gas-phase dissociative electron attachment e⁻ + Mo(NtBu)Cl2 → MoCl2⁻ + NtBu
functional: ωB97M-V//ωB97X-D3(BJ)
remark: not checked against measurements
0 K thermochemical threshold energy: 2.43 eV